Calculated properties

formula, system, theory, remark, net Si growth per cycle (300 °C) [atoms/nm²], net Ti growth per cycle (300 °C) [atoms/nm²], net Si growth per cycle (400 °C) [atoms/nm²], net Ti growth per cycle (400 °C) [atoms/nm²]
"thermal ALD of Ti5Si3 on Si/Ti-terminated Ti5Si3(0001) from TiCpCl3, then SiH2I2", "doses: 10 Pa for 2 s then 100 Pa for 10 s, with 5 s purges", a mean-field microkinetic model on r²SCAN+rVV10//rev-vdW-DF2 (worse than guessing on published processes), "this model missed its lab check; the model has no sink for the precursor's carbon, so any that stays limits growth; no growth of Ti5Si3, with solid SiC favoured; that may be false, as this functional puts deposition too far uphill", 0.00, 0.00, 0.00, 0.00